DFT results

N(CH3)3 adsorbed on Rh(111) by rev-vdW-DF2 -> d(N_ads–Rh_surf), shortest 2.23 Å, intramolecular C–N bond length of the adsorbed species 1.48 Å